Computed values

formula	system	method	remark	result
amorphous In-Ga-Zn oxide (In:Ga:Zn = 1:2:1)	Ga atom (bonded to 4 O; 2.88 Å from the defect) at interstitial H (charge -1; as a hydroxyl; nearest metals Ga at 2.2 Å, Zn at 2.4 Å, Zn at 2.5 Å, Ga at 2.5 Å and Zn at 2.6 Å)	LAK on r²SCAN geometries	such values missed their lab check; a learned potential made the glass; metals trap two of the electrons, and in HSE06 such forms are almost never as stable as charge +1; includes a lasting rearrangement of the glass	quadrupole coupling C_Q of ⁷¹Ga 20.5 MHz
amorphous Ga2O3	Ga atom (bonded to 5 O; 2.48 Å from the defect) at interstitial H (charge +1; as a hydroxyl; nearest metals Ga at 2.5 Å, Ga at 2.5 Å, Ga at 2.8 Å, Ga at 2.9 Å and Ga at 3.2 Å)	r2SCAN meta-GGA	such values missed their lab check; a learned potential made the glass; includes a lasting rearrangement of the glass	quadrupole coupling C_Q of ⁷¹Ga -9.5 MHz; field-gradient asymmetry η 0.77